Calculations on the (11-20) surface plane of ZnHg2S2Se in P3m1 (8.3 Å slab) with PET-OMat-S (machine-learned potential) yield a surface energy per unit area of 0.12 J/m^2. With DFT-PBE, we obtain for the (010) surface plane of β-LiAsSe2 (10.8 Å slab) (remark: doubtful: it includes the strain energy of another functional's geometry) a surface energy per unit area of 0.14 J/m^2. Calculations on the (11-20) surface plane of CdZnSe2 in P3m1 (12.4 Å slab) with DFT-PBEsol yield a surface energy per unit area of 0.28 J/m^2. With DFT-PBEsol, we obtain for the (001) surface plane of KSbS2 in C2/c (8.8 Å slab) a surface energy per unit area of 0.19 J/m^2. With CHGNet 0.3.0 (machine-learned potential), we obtain for the (010) surface plane of RuWO5 in Amm2 (9.8 Å slab) a surface energy per unit area of 0.47 J/m^2. Calculations on the (11-20) surface plane of PtCoO2 in R-3m (4.2 Å slab) with DFT-PBEsol yield a surface energy per unit area of 1.88 J/m^2. Calculations on the (001) surface plane of C49 zirconium disilicide (5.5 Å slab) with DFT-PBEsol yield a surface energy per unit area of 1.85 J/m^2. Calculations on the (110) surface plane of zircon-type scandium orthoarsenate in I4_1/amd (7.2 Å slab) with DFT-PBE yield a surface energy per unit area of 0.69 J/m^2. With DFT (r2SCAN), we obtain for the (11-20) surface plane of BaPtSb in P-6m2 (11.5 Å slab) (remark: doubtful: it includes the strain energy of another functional's geometry) a surface energy per unit area of 0.77 J/m^2. With DFT-PBE, we obtain for the (100) surface plane of Pt2GeSi in Pmn2_1 (3.6 Å slab) (remark: doubtful: it includes the strain energy of another functional's geometry) a surface energy per unit area of 0.81 J/m^2. With DFT (r2SCAN), we obtain for the (010) surface plane of Ti5VC6 in C2/m (13.6 Å slab) (remark: doubtful: it includes the strain energy of another functional's geometry) a surface energy per unit area of 3.78 J/m^2. With MACE-MPA-0 (machine-learned potential), we obtain for the (110) surface plane of L21 Co2ZnGe (8.0 Å slab) a surface energy per unit area of 1.30 J/m^2. With PBE+D3(BJ), we obtain for the (11-20) surface plane of Ca2Cl3Br in P-6m2 (4.7 Å slab) (remark: doubtful: it includes the strain energy of another functional's geometry) a surface energy per unit area of 0.21 J/m^2. With DFT (LDA), we obtain for the (110) surface plane of Sc3Ga2N5 in I4/mmm (8.8 Å slab) (remark: doubtful: it includes the strain energy of another functional's geometry) a surface energy per unit area of 1.26 J/m^2. When CaO (Fm-3m) is measured, the mean surface energy is 1.31 J/m² (heat of solution). With rigid-ion Morse (force field), we obtain for the (001) surface of rock-salt CaO in Fm-3m (19.4 Å film) a surface energy per unit area of 0.81 J/m^2. Calculations on the (001) surface plane of Ti3Nb2N5 in Immm (7.6 Å slab) with PET-OMat-S (machine-learned potential) yield a surface energy per unit area of 2.17 J/m^2. With PBE+D3, we obtain for the (100) surface plane of rutile germanium oxide (4.4 Å slab) (remark: doubtful: it includes the strain energy of another functional's geometry) a surface energy per unit area of 1.01 J/m^2. With r²SCAN+D4, we obtain for the (110) surface of BaThTe4 in C2/m (5.7 Å film) (remark: doubtful: it includes the strain energy of another functional's geometry) a surface energy per unit area of 0.51 J/m^2. With MACE-MPA-0 (machine-learned potential), we obtain for the (11-20) surface plane of Pb5S3Te2 in R-3m (4.3 Å slab) a surface energy per unit area of 0.14 J/m^2. Calculations on the (010) surface plane of PbSi2Ge3 in Imm2 (6.1 Å slab) with AM05 (remark: doubtful: it includes the strain energy of another functional's geometry) yield a surface energy per unit area of 0.89 J/m^2. When Cu (Fm-3m) is measured, the mean surface energy is 1.72 J/m² (polycrystal). With EAM (force field), we obtain for the (110) surface of Cu in Fm-3m (5.0 Å film) a surface energy per unit area of 1.47 J/m^2. With PET-OMat-S (machine-learned potential), we obtain for the (100) surface of Pt3Ni4 in C2/m (5.3 Å film) a surface energy per unit area of 2.41 J/m^2. Calculations on the (010) surface of HfTiSi2 in Pmc21 (5.1 Å film) with optB88-vdW (remark: doubtful: it includes the strain energy of another functional's geometry) yield a surface energy per unit area of 2.44 J/m^2. With DFT-PBEsol, we obtain for the (110) surface plane of Fe2CoNiB2 in Fmm2 (3.6 Å slab) (remark: doubtful: it includes the strain energy of another functional's geometry) a surface energy per unit area of 3.03 J/m^2.